Relaxed structures from a DFT study of SiH2(NEt2)2 adsorbed on a free monolayer of WS2

They can include metastable forms and reference structures, such as a clean host or a free molecule. Learned potentials proposed many of the starting structures, and made any amorphous part.

A slab (C8H22N2S32SiW16), relaxed in r2SCAN+rVV10 with the first atom held:
81
Lattice="12.6823 0 0 -6.3411 10.9832 0 0 0 27" pbc="T T F"
S 1.585 0.915 5
S 4.755 0.916 5.006
S 7.923 0.918 5.002
S 11.093 0.917 4.997
S -0.002 3.666 5
S 3.17 3.665 5.005
S 6.339 3.665 5.008
S 9.508 3.667 5.004
S -1.587 6.412 5.008
S 1.582 6.411 5.006
S 4.755 6.409 5.008
S 7.925 6.41 5.009
S -3.17 9.154 5.008
S -0.004 9.154 5.008
S 3.168 9.154 5.002
S 6.342 9.152 5.004
W -0.003 1.832 6.558
W 3.168 1.833 6.565
W 6.34 1.833 6.567
W 9.511 1.833 6.562
W -1.587 4.579 6.567
W 1.583 4.578 6.566
W 4.754 4.579 6.571
W 7.924 4.579 6.571
W -3.172 7.325 6.571
W -0.002 7.325 6.572
W 3.169 7.325 6.567
W 6.339 7.324 6.571
W -4.757 10.07 6.567
W -1.587 10.07 6.572
W 1.584 10.071 6.565
W 4.755 10.071 6.562
S 1.578 0.92 8.122
S 4.752 0.921 8.128
S 7.929 0.918 8.125
S 11.096 0.918 8.124
S -0.002 3.658 8.123
S 3.166 3.662 8.132
S 6.339 3.662 8.134
S 9.511 3.661 8.13
S -1.587 6.407 8.134
S 1.585 6.406 8.129
S 4.752 6.41 8.133
S 7.925 6.409 8.134
S -3.174 9.156 8.134
S 0.002 9.157 8.136
S 3.172 9.159 8.124
S 6.338 9.158 8.13
H 0.208 7.271 10.548
H -1.511 10.295 10.521
H 6.142 1.219 10.693
H 2.51 7.546 10.674
H 2.518 0.207 10.794
H -0.066 4.811 10.841
H 7.49 0.199 11.196
H 2.229 9.216 11.166
H 3.708 1.356 11.395
H 1.513 5.331 11.42
C 6.808 0.984 11.527
C -0.048 6.851 11.535
C 2.624 8.254 11.499
H -2.519 9.278 11.53
C -2.017 10.251 11.499
C 3.275 0.368 11.565
C 0.439 5.41 11.602
H -1.141 6.86 11.587
H 7.393 1.881 11.742
H 3.694 8.367 11.688
H 2.781 0.373 12.539
H 0.225 4.976 12.581
N 0.451 7.693 12.612
N -1.056 10.286 12.591
C 6.025 0.545 12.76
C 1.899 7.772 12.751
H 2.301 6.793 13.043
H 5.342 1.351 13.054
Si -0.608 8.818 13.369
H -1.882 8.073 13.539
H 6.713 0.409 13.599
H 2.115 8.448 13.581
H 0.066 9.222 14.627

A slab (C8H22N2S32SiW16), relaxed in r2SCAN+rVV10 with the first atom held:
81
Lattice="12.6823 0 0 -6.3411 10.9832 0 0 0 27" pbc="T T F"
S 1.585 0.915 5
S 4.756 0.915 4.998
S 7.928 0.915 4.997
S 11.098 0.915 5.001
S 0 3.66 4.999
S 3.17 3.661 4.998
S 6.341 3.662 4.995
S 9.512 3.661 4.997
S -1.583 6.407 4.996
S 1.586 6.407 4.998
S 4.756 6.408 4.996
S 7.928 6.409 4.994
S -3.169 9.156 4.998
S 0.001 9.153 4.998
S 3.173 9.154 4.999
S 6.342 9.155 5
W 0 1.831 6.563
W 3.171 1.831 6.56
W 6.342 1.831 6.558
W 9.512 1.832 6.561
W -1.585 4.577 6.56
W 1.585 4.577 6.561
W 4.756 4.577 6.559
W 7.926 4.578 6.557
W -3.168 7.324 6.556
W 0.001 7.322 6.559
W 3.171 7.323 6.56
W 6.343 7.323 6.558
W -4.755 10.068 6.563
W -1.584 10.069 6.562
W 1.586 10.067 6.56
W 4.756 10.069 6.564
S 1.587 0.916 8.125
S 4.757 0.918 8.124
S 7.927 0.914 8.12
S 11.096 0.917 8.126
S -0.001 3.663 8.124
S 3.171 3.661 8.123
S 6.341 3.661 8.118
S 9.51 3.665 8.121
S -1.585 6.408 8.122
S 1.586 6.407 8.123
S 4.758 6.409 8.119
S 7.931 6.41 8.117
S -3.168 9.152 8.124
S 0.002 9.151 8.123
S 3.17 9.152 8.126
S 6.342 9.151 8.126
H 6.787 2.03 10.484
H 4.497 4.774 10.511
H 7.061 4.988 10.544
H 9.065 1.736 10.745
H -0.507 10.736 10.834
H 6.336 6.556 10.861
H 2.765 6.411 11.13
H 9.25 3.426 11.218
H 4.325 7.228 11.177
H 5.319 2.057 11.437
C 6.765 5.677 11.356
H 8.713 6.583 11.441
C 6.371 1.745 11.463
H 1.117 10.841 11.505
C 6.436 0.231 11.61
C 9.328 2.396 11.575
C 4.417 5.084 11.566
C 3.729 6.442 11.645
H 10.371 2.198 11.833
H 3.784 4.339 12.057
C 8.002 6.109 12.122
N 5.737 5.063 12.19
N 7.024 2.475 12.541
H 8.511 5.262 12.589
H -0.284 10.902 12.585
H 3.56 6.721 12.686
C 8.425 2.167 12.783
H 7.743 6.819 12.909
H 8.535 1.128 13.121
Si 6.172 3.779 13.264
H 8.761 2.792 13.614
H 4.858 3.322 13.786
H 7.057 4.254 14.354

A slab (C8H22N2S32SiW16), relaxed in r2SCAN+rVV10 with the first atom held:
81
Lattice="12.6823 0 0 -6.3411 10.9832 0 0 0 27" pbc="T T F"
S 1.585 0.915 5
S 4.754 0.915 4.996
S 7.924 0.911 4.994
S 11.1 0.912 4.995
S 0.001 3.659 4.999
S 3.169 3.66 5.001
S 6.335 3.657 4.993
S 9.514 3.657 4.988
S -1.584 6.405 4.992
S 1.586 6.403 4.999
S 4.755 6.405 4.999
S 7.924 6.406 4.99
S 3.17 9.149 4.997
S 6.341 9.15 4.997
S -3.172 9.153 4.992
S 0.001 9.15 4.995
W 7.925 4.571 6.547
W -0.001 1.829 6.562
W 3.17 1.829 6.562
W 6.341 1.828 6.557
W 9.511 1.826 6.553
W -1.587 4.574 6.555
W 1.584 4.575 6.563
W 4.755 4.574 6.561
W -3.172 7.321 6.552
W 0 7.321 6.558
W 3.17 7.32 6.561
W 6.342 7.319 6.559
W -4.756 10.067 6.559
W -1.584 10.066 6.555
W 1.585 10.065 6.559
W 4.754 10.066 6.558
S 1.584 0.913 8.125
S 4.757 0.912 8.121
S 7.927 0.914 8.12
S 11.094 0.913 8.121
S -0.006 3.661 8.126
S 3.171 3.659 8.125
S 6.345 3.659 8.12
S 9.507 3.655 8.109
S -1.59 6.408 8.115
S 1.584 6.407 8.124
S 4.757 6.405 8.124
S 7.931 6.394 8.111
S -3.167 9.152 8.115
S -0.002 9.15 8.122
S 3.17 9.151 8.124
S 6.339 9.152 8.12
H 7.724 8.108 10.3
H -1.854 4.941 10.525
H 6.472 6.154 10.705
H -0.241 6.407 10.819
H 10.272 2.559 10.927
H 9.138 4.773 10.936
H -3.333 7.816 10.883
H -3.929 10.201 11.148
C -4.349 8.078 11.209
H 5.545 8.425 11.212
C -2.532 4.681 11.349
H 4.413 7.141 11.627
C 6.483 6.535 11.741
H -0.861 7.828 11.667
C 10.399 3.238 11.775
C -0.32 6.887 11.797
C -4.33 9.462 11.848
C 5.382 7.578 11.884
N 7.815 7.02 12.069
H 0.695 7.117 12.132
H -5.334 9.773 12.142
H -1.269 3.104 12.156
N -2.393 5.651 12.425
H 6.265 5.683 12.388
H 9.7 2.944 12.56
H -3.702 9.467 12.741
C -1.032 5.993 12.808
H 5.335 7.958 12.906
H -0.444 5.079 12.965
Si 8.876 6.259 13.185
H 8.025 5.21 13.812
H -1.068 6.501 13.775
H -3.272 7.185 14.22
